Computed values

When a hafnium dopant on a niobium site in NbAu2 [P6/mmm] (1 in 9) is calculated with r2SCAN-L, the average DOS within approximately ±0.4 eV of the Fermi level is 0.371 states/eV per atom.
When a calcium dopant on a zirconium site in B1 zirconium carbide (1 in 16) is calculated with r²SCAN, the average DOS within approximately ±0.4 eV of the Fermi level is 0.237 states/eV per atom.
We ran PBEsol on a tin dopant on a rhodium site in L12 VRh3 (1 in 24) (remark: doubtful: the average over energy may be far from the value at the Fermi level itself, and can even change the other way) and found that its average DOS within approximately ±0.4 eV of the Fermi level is 0.790 states/eV per atom.
We ran r²SCAN on Ir substituting for Co (site 5 of 7) in Co7NiSiGe3 [Pm] (1 in 14) and found that its average DOS within approximately ±0.4 eV of the Fermi level is 0.642 states/eV per atom, its near-EF spin polarization is -36.35 %, its total spin magnetic moment of the cell is 11.38 μ_B and its maximum site-projected spin moment is 1.285 μ_B.
When NbMo3N4 [P3m1] is calculated with HISS, the average DOS within approximately ±0.4 eV of the Fermi level is 0.256 states/eV per atom.
We ran PBEsol on a lutetium dopant on a scandium site in BaScAu [P4/nmm] (1 in 8) and found that its average DOS within approximately ±0.4 eV of the Fermi level is 1.236 states/eV per atom.
When Y2Cu4Al3Ga [Amm2] is calculated with PBEsol, the average DOS within approximately ±0.4 eV of the Fermi level is 0.467 states/eV per atom.
When Sn substituting for In (site 2 of 3) in Ni6AuIn4Bi [P-6m2] (1 in 12) is calculated with HSE06, the average DOS within approximately ±0.4 eV of the Fermi level is 0.361 states/eV per atom.
When ordered TaSe1.5S1.5 [Pm] is calculated with r2SCAN+D3(BJ), the average DOS within approximately ±0.4 eV of the Fermi level is 0.173 states/eV per atom and the E_mix (ref. TaSe3 and TaS3, both P21/m) is 10.72 meV per atom.
We ran r2SCAN+rVV10 on Sc substituting for Co in C15 TiCo2 [Fd-3m] (1 in 16) and found that its average DOS within approximately ±0.4 eV of the Fermi level is 1.333 states/eV per atom.
We ran r2SCAN+SOC on a tungsten dopant on a scandium site in Sc2NbSi2 [P4/mbm] (1 in 12) and found that its average DOS within approximately ±0.4 eV of the Fermi level is 0.681 states/eV per atom.
When a phosphorus dopant on a selenium site (site 3 of 4) in TiMo3Se8 [Pmm2] (1 in 16) is calculated with HSE06, the average DOS within approximately ±0.4 eV of the Fermi level is 0.273 states/eV per atom.
We ran PBEsol on a neutral titanium vacancy defect (next to 2 Ge, 3 Si and 10 Ti) in ordered Ti5Ge1.5Si1.5 [Amm2] (32-atom cell) and found that its average DOS within approximately ±0.4 eV of the Fermi level is 0.719 states/eV per atom.
When permingeatite (Cu3SbSe4) is calculated with LDA, the average DOS within approximately ±0.4 eV of the Fermi level is 0.372 states/eV per atom.
When Zn substituting for Al in La5Pd2Al [Fmmm] (1 in 4) is calculated with HSE06, the average DOS within approximately ±0.4 eV of the Fermi level is 0.877 states/eV per atom.
When Cu2HgPbS3Se [Cm] is calculated with r²SCAN, the average DOS within approximately ±0.4 eV of the Fermi level is 0.340 states/eV per atom.